Computed values

[DFT-r2SCAN] Pd5Cu2In2 (space group P4/mmm): net spin moment = 0.00 μ_B/atom
[DFT-r2SCAN] C1b PtMnSb: net spin moment = 1.39 μ_B/atom [lab value: saturation moment per atom 1.38 μB (C1b)]
[DFT-r2SCAN] orthorhombic Be6PtIr2Ti3 (space group Immm): net spin moment = 0.00 μ_B/atom
[HSE06+D3] orthorhombic CdAgCsTe2 (space group Pnma): net spin moment = 0.00 μ_B/atom
[r2SCAN+rVV10] BaSn5S6 (space group Pmn21): net spin moment = 0.00 μ_B/atom
[DFT-r2SCAN] tetragonal W2GeSi3 (space group P4mm): net spin moment = 0.00 μ_B/atom
[DFT-r2SCAN] orthorhombic Pt5Si3 (space group Imm2): net spin moment = 0.00 μ_B/atom
[DFT-r2SCAN] ZnSn2Cl6 (space group C2/c): net spin moment = 0.00 μ_B/atom
[r2SCAN+U] orthorhombic NiBi2O6 (space group Pbcn): net spin moment = 0.00 μ_B/atom
[DFT-r2SCAN] LiNi2Al (space group I4/mmm): net spin moment = 0.00 μ_B/atom
[r2SCAN+U] trigonal TiHf4O5 (space group P31m): net spin moment = 0.00 μ_B/atom
[DFT-r2SCAN] monoclinic MoW2O7F2 (space group C2): net spin moment = 0.00 μ_B/atom
[r2SCAN+rVV10] orthorhombic Bi2SnNa3 (space group Pmma): net spin moment = 0.00 μ_B/atom
[r2SCAN+U] orthorhombic Rh2GaFe2LiO8 (space group P212121): net spin moment = 0.00 μ_B/atom
[optB88-vdW] trigonal AlBiLuTe3 (space group P-3m1): net spin moment = 0.00 μ_B/atom
[r2SCAN+rVV10] monoclinic YTe3 (space group P21/m): net spin moment = 0.00 μ_B/atom
[DFT-r2SCAN] tetragonal Nd2LaCaTe4 (space group P4/mmm) (remark: 4f moments left out): net spin moment = 0.00 μ_B/atom
[r2SCAN+rVV10] monoclinic Al2TlAs3 (space group Cc): net spin moment = 0.00 μ_B/atom
[DFT-PBEsol] NiAs-type MgTe (space group P63/mmc): net spin moment = 0.00 μ_B/atom
[DFT-r2SCAN] triclinic Fr2Si4O9 (space group P-1): net spin moment = 0.00 μ_B/atom
[DFT-HSE06] orthorhombic CuBiPbTe3 (space group Pnma): net spin moment = 0.00 μ_B/atom
[r2SCAN+rVV10] rhombohedral Pd4Mg4LiGeSb3 (space group R3m): net spin moment = 0.00 μ_B/atom
[DFT-r2SCAN] β-WSi2: net spin moment = 0.00 μ_B/atom
[DFT-r2SCAN] tetragonal Pd2CsP2 (space group I4/mmm): net spin moment = 0.00 μ_B/atom
[DFT-r2SCAN] rhombohedral Zn2Cu3AsO6 (space group R-3c): net spin moment = 0.00 μ_B/atom
[vdW-DF-cx] monoclinic Ta3SeS8 (space group P21/m): net spin moment = 0.00 μ_B/atom
[DFT-r2SCAN] monoclinic AlCu3GeS5 (space group P21): net spin moment = 0.00 μ_B/atom
[DFT-PBEsol] monoclinic Pd2Na4O (space group C2/c): net spin moment = 0.00 μ_B/atom
[r2SCAN+rVV10] monoclinic Zn3CdSb8 (space group P21): net spin moment = 0.00 μ_B/atom
[DFT-HSE06] LaMgIO6 (space group P-31c): net spin moment = 0.00 μ_B/atom
[r2SCANh] rhombohedral RuSn3In3Si2AsO8 (space group R3): net spin moment = 0.00 μ_B/atom
[DFT-r2SCAN] triclinic CsZnVO4·H2O (space group P1): net spin moment = 0.00 μ_B/atom